First-principles data

| Formula | Space group | Functional | B0 [GPa] |
|---|---|---|---|
| Cu4O3 | I41/amd | r²SCAN+U | 137 |
| orthorhombic RbNiO₂ | No. 63 | PBEsol | 37 |
| monoclinic Hf₂Nb₂C₃ | No. 12 | r2SCAN | 218 |
| tetragonal LiMgAu₂Sn₂ | No. 115 | PBEsol | 70 |
| monoclinic ScGaTi₄Nb₂O₁₆ | No. 3 | r2SCAN | 207 |
| CuZnS2 | R3m | r2SCAN | 80 |
| trigonal Na₆NiSi₂ | No. 164 | r2SCAN | 17 |
| orthorhombic TlVTeO₆ | No. 46 | r²SCAN+U | 90 |
| Fe5Co5Al6Si4 | I-4 | PBEsol | 225 |
| monoclinic Na₆MgAl₄CrO₁₂ | No. 7 | r²SCAN+U | 80 |
| Y2InGa3O9 | P63cm | r2SCAN | 179 |
| tetragonal Ca₅Zn₄V₆O₂₄ | No. 98 | r²SCAN+U | 107 |
| orthorhombic CaB₂C₁₄ | No. 44 | r2SCAN | 105 |
| Sn2TeSe | R3m | r²SCAN+rVV10 | 39 |
| orthorhombic LiCoB₄ | No. 55 | r2SCAN | 188 |
| monoclinic Lu₃Cu₆ScIn₂O₁₂ | No. 12 | r²SCAN+U | 137 |